DFT results

- wurtzite gallium nitride, Ca$_{Ga}$–Li$_{Ga}$, charge -2, Cs symmetry, local vibrational mode: the 3rd highest of 5 found about its light atoms, in a phonon gap: r²SCAN (remark: the defect has a further local mode, which wasn't calculated; further local modes may be missing) angle of the motion from the c axis (for the defect's Li) 67 degrees